First-principles data

Compound; Space group; System; Theory; Remark; Result
IGZO; P2/m; defect pair of a substitutional Sn impurity at the Ga site and an interstitial F atom, Ga and Zn ordered in rows, charge +1, spin 1/2, about Cs symmetry, nucleus: Sn with 5 O at 2.01 to 2.11 Å and 1 F at 2.07 Å, part of the defect, 4.28 Å from the atom with the most spin; PBEsol on HSE06 geometries; -; Voronoi atomic spin population ρ 0.000 electrons
TiN (100), bare; -; "reaction [C4H9S]* + MoOF4 → F* + [C4H9S]MoOF3* at a full inhibitor layer of butanethiol (bound by BuSH → C4H9S* + ½ H2; 5.6 per nm²), less one molecule per cell,, supercell area 1.78 nm², p_gas = 10 Pa"; transition-state theory on optB88-vdW//r2SCAN+rVV10; "not checked against measurements; from a constrained structure, not a true saddle; the adsorbed precursor is ionized, so this holds only at about one per cell; the rate leaves out the wait in a deeper state, so may be far too fast; the reference layer relaxed to a lower form; the top may be a constrained point on the way into the layer; with estimated vibrations"; common logarithm of the forward reaction rate coefficient (per second, from the adsorbed state) at 400 °C 8.2
reaction Ru(chd)(CO)* → Ru(chd)* + CO* on Ru(10-15); -; chd: 1,3-cyclohexadiene; harmonic transition-state theory on r2SCAN+rVV10//rev-vdW-DF2; the same calculation in rev-vdW-DF2 missed its lab check on barriers; "log10(k1/s⁻¹), forward step, T = 200 °C 11.3; log10(k1/s⁻¹), forward step, T = 300 °C 11.8; log10(k1/s⁻¹), forward step, T = 400 °C 12.1; log₁₀(k_−1/s⁻¹), reverse step, per site with θ = 1 for each reacting adsorbate, T = 300 °C 8.3"
Al(N(CH3)2)2Cl adsorbed on the Al/Ir-terminated IrAl(110) surface; -; -; rev-vdW-DF2; this method missed its lab check on binding energies; "ΔG_ads (harmonic approximation, 200 °C, 10 Pa) -1.38 eV; ΔG_ads (harmonic approximation, 300 °C, 10 Pa) -1.06 eV; ΔG_ads (harmonic approximation, 400 °C, 10 Pa) -0.74 eV"
perovskite-type CaHfO3; -; pseudomorphic (111) layer, equibiaxial strain +2%, crystal symmetry P21/c; r2SCAN+rVV10; not checked against measurements; "average Ca bond length 2.464 Å; shortest nearest-neighbour bond length at Ca sites 2.340 Å; effective CN of Ca atoms 6.4; maximum Ca displacement from the ideal position 0.30 Å; average Hf bond length 2.088 Å; shortest nearest-neighbour bond length at Hf sites 2.077 Å"
gaseous Ni(allyl); -; name: (allyl)nickel; ωB97M-V//ωB97X-D3(BJ); spin-contaminated; "weight of C-centered 2p orbitals in the vertical-ionization hole orbital 76 %; weight of Ni-centered 3d orbitals in the vertical-ionization hole orbital 17 %; ionized-orbital character not attributable to occupied free-atom shells (vertical ionization) 5 %; r_rms of the orbital vacated on vertical ionisation 1.8 Å"
non-crystalline SiO2 with 4.1 surface OH groups per square nanometer; -; "reaction O-H* + Ru(C6H6)(chd) → O-Ru(C6H6)(chd·H)* (Ru(C6H6)(chd) = (benzene)(1,3-cyclohexadiene)ruthenium) at a full inhibitor layer of (dimethylamino)trimethylsilane (bound by SiMe3(NMe2) + H* → SiC3H9* + C2H7N; 2.8 per nm²), less one molecule per cell,, supercell area 1.45 nm², p_gas = 10 Pa"; transition-state theory on optB88-vdW//r2SCAN+rVV10; "not checked against measurements; an unconfirmed saddle; one patch of a glass that a learned potential made; the slab has a lower form; with estimated vibrations"; "Arrhenius activation energy for reaction from the adsorbed state (250 °C) 1.27 eV; common logarithm of the forward reaction rate coefficient (per second, from the adsorbed state) at 250 °C 0.3; log10(k_−1/s⁻¹) for the reverse step at 250 °C 7.6; log10 of forward reaction events per site per second at 250 °C, disregarding the reverse reaction -5.8"
reaction Ni(CH2CHCH2)(Cp)* → Ni(CH2CHCH2)* + (Cp)* on Al/Ni-terminated NiAl(110) precovered with 12.8 Al per nm²; -; slab area 0.94 × 10⁻¹⁴ cm² per cell; rev-vdW-DF2; "this method puts whole depositions too far uphill; the surface itself rearranges"; reaction energy with each species adsorbed separately -2.25 eV
gas-phase dissociative electron attachment e⁻ + MoO2(acac) → MoO2⁻ + acac; -; acac: acetylacetonato; r2SCAN-D4//ωB97X-D3(BJ); not checked against measurements; thermodynamic threshold energy at 0 K 3.19 eV
bare NiSi(010), in the setting Pnma, whose b is the shortest axis; -; "surface Ni atom (bonded to 5 Si, and to Cl of the adsorbate; level with the adsorbate-free surface's top heavy atom) beside reacted MoCl5 (split into Cl4Mo (on Ni and Si) and Cl (on Si)), coverage 0.89 per nm²"; RPBE ΔSCF on r2SCAN+rVV10 geometries; "its lab check passed, but had no case like this; the thin slab distorts; the surface is metastable, as it has a lower form; its calibration, in a metal, may not carry over; other products may be lower"; Ni 2p3/2 core-level binding energy (CLBE, Fermi-level reference, aligned to one measured peak) 852.51 eV
gaseous Si2Br6; -; name: hexabromodisilane; binary-encounter-Bethe (BEB) theory on Hartree-Fock orbitals with an ωB97M-V threshold; not checked against measurements; "maximum of the total ionization cross section σ_ion(E) for electron collisions 27.4 Å²; energy of the electron-impact ionisation cross-section maximum 64 eV"
wurtzite gallium(III) nitride; P6_3mc; defect pair of the Ga vacancy and the N vacancy, charge +3, spin 3/2, about Cs symmetry, nucleus: Ga with 4 N at 1.93 to 1.94 Å, 1.93 Å from the atom with the most spin; PBEsol on HSE06 geometries; "a state with opposed spins is lower; the ground state is unsure; the isotropic part lacks core polarization"; "⁶⁹Ga isotropic hyperfine coupling -31.9 MHz; b(⁶⁹Ga) (axial hf term, A∥ = a + 2b) -0.61 MHz"
gas-phase reaction RuCl2(CO)4⁻ (weakly bound complex) → RuCl2(CO)3⁻ + CO; -; -; ωB97M-V//ωB97X-D3(BJ); not checked against measurements; D(0 K) 0.12 eV
cobalt aluminide; Pm-3m; freestanding 3.02-nm-thick (111)-oriented thin film, conduction along [10-1] at 300 K, 37 layers of atoms, each face ending in aluminum; DFT-PBEsol; not checked against measurements; "ballistic conductance per unit width at E − EF = -0.2 eV 15.8 G₀/nm; ballistic conductance per unit width at E − EF = -0.1 eV 16.6 G₀/nm; ballistic conductance per unit width at E − EF = +0.1 eV 16.2 G₀/nm; ballistic conductance per unit width at E − EF = +0.2 eV 19.7 G₀/nm"
reaction C2H4* → CH2CH* + H* on Si-terminated ZrSi2(021) (axes c < a < b); -; -; optB88-vdW//rev-vdW-DF2; "the same calculation in rev-vdW-DF2 missed its lab check; the barrier may be too low, as DFT didn't follow the whole path"; "ETS − EIS, with the adsorbed reactant as initial state 0.92 eV; ETS relative to the gas-phase reactant -0.25 eV"
amorphous InGaZnO_x (In/Ga/Zn molar ratio 3/1/2); -; "O atom (bonded to 3 In and 1 Zn; 3.07 Å from the defect) (the 3rd highest in coupling of 3 such) at interstitial H (charge -1; as a hydroxyl; nearest metals Zn at 2.3 Å, Zn at 2.5 Å, In at 2.6 Å, In at 2.6 Å and In at 2.9 Å)"; HSE06 on r2SCAN geometries; "such values missed their lab check; a learned potential made the glass; it may ionize in a larger cell; metals trap two of the electrons, and in HSE06 such forms are almost never as stable as charge +1"; C_Q(¹⁷O) -2.39 MHz